Computed values

formula  symmetry  functional  result
Sr2MgAl2  Immm  DFT (r2SCAN)  mean Bader charge (Sr) 1.26 e; mean Bader charge (Mg) 1.02 e; mean Bader charge (Al) -1.77 e
Yb2Cu2Al intermetallic  Immm, #71  DFT (r2SCAN)  volume 20 Å³/atom
SrCa2Y intermetallic  P4/mmm, #123  DFT (r2SCAN)  magnetisation 0.045 T; spin polarisation at Fermi level 22 %
AgMn(SO4)2  C2/m, #12  r²SCAN+U  mean electron effective mass 7.30 m_e
CaIrGeSi2  I4mm, #107  DFT (r2SCAN)  states at Fermi level with spin-orbit coupling 0.36 per eV per atom
Ba3ScIn4 intermetallic  P4/mmm, #123  DFT (r2SCAN)  bulk modulus 32 GPa
Ra2FeSbO6  Fm-3m, #225  r²SCAN+U  energy above hull 0.0 meV/atom; density 8.66 g/cm³; formation energy with spin-orbit coupling -2.308 eV/atom
Cs2YNpSe4  P2/m  r²SCAN+rVV10  distance to the next valence band of its spin 0.16 eV
HoScS3 (holmium scandium sulfide)  Pnma, #62  r²SCAN shifted to the HSE06 gap  refractive index at 589 nm (along a) 2.84; refractive index at 589 nm (along b) 2.75; refractive index at 589 nm (along c) 2.76
calcium sulphate (CaSO4)  P6_422, #181  DFT (r2SCAN)  mean electron effective mass 0.66 m_e
SmMgGa  P-62m  DFT (r2SCAN)  formation energy -0.6 eV/atom
Fr2Ga2As2Se  C2/m  r²SCAN + spin-orbit coupling  r2SCAN gap with the coupling 0.66 eV